First-principles data

At the DFT-PBE level, a neutral missing N atom (V_N) in trigonal TiWN2 in P-3m1 (36-atom cell, chemical potentials of the pure elements) (remark: doubtful: it includes the strain energy of another functional's geometry) shows a formation energy E_f of 3.30 eV.
According to DFT-r2SCAN, a neutral O interstitial defect (O_i) in alpha-Al2S3 (30-site supercell, μ_Al at the Al-rich limit) (remark: doubtful: it includes the strain energy of another functional's geometry) has a formation energy E_f of -1.51 eV.
According to DFT-PBE, neutral antisite As on the Bi sublattice (As_Bi) (site 2 of 7) in trigonal Bi7AsSe4 in P3m1 (36-atom cell, chemical potentials of the pure elements) has a formation energy E_f of 0.15 eV.
According to PET-OMat-S+D3(BJ) (machine-learned potential), a neutral missing Sc atom (V_Sc) in tetragonal AlScN2 in P4/mmm (32-atom cell, chemical potentials of the pure elements) has a formation energy E_f of 9.50 eV.
According to DFT-PBE, a neutral missing In atom (V_In) in rhombohedral Al2InScO6 in R3 (40-atom cell, chemical potentials of the pure elements) (remark: doubtful: it includes the strain energy of another functional's geometry) has a formation energy E_f of 7.42 eV.
According to DFT-PBEsol, a neutral missing Zr atom (V_Zr) in rhombohedral TiZrNO in R3m (28-atom cell, chemical potentials of the pure elements) has a formation energy E_f of 0.99 eV.
According to PET-OMat-S (machine-learned potential), neutral antisite Ga on the In sublattice (Ga_In) (site 1 of 4) in triclinic Al6GaYIn4N12 in P1 (24-atom cell, chemical potentials of the pure elements) has a formation energy E_f of -0.93 eV.
According to r²SCAN+D4, a neutral Sb vacancy (site 2 of 4) in Sb4STe5 in P1 (30-atom cell, from the pure elements) (remark: doubtful: it includes the strain energy of another functional's geometry) has a formation energy E_f of 1.27 eV.
According to DFT-PBEsol, a neutral missing O atom (V_O) (site 3 of 6) in monoclinic Mn2CaSi4O12 in C2 (38-atom cell, chemical potentials of the pure elements) has a formation energy E_f of 4.87 eV.
At the PET-OMAD-S (machine-learned potential) level, neutral antisite Si on the Al sublattice (Si_Al) in rhombohedral NbAlCSi in R3m (28-atom cell, chemical potentials of the pure elements) shows a formation energy E_f of 0.41 eV.
At the DFT-PBEsol level, neutral antisite As on the Ga sublattice (As_Ga) (next to 4 P) in orthorhombic AlGa2P2As in Imm2 (30-atom cell, chemical potentials of the pure elements) shows a formation energy E_f of 2.30 eV.
According to DFT (LDA), a neutral missing Se atom (V_Se) (site 4 of 4) in trigonal Ga3InSe4 in P3m1 (32-atom cell, chemical potentials of the pure elements) has a formation energy E_f of 3.07 eV.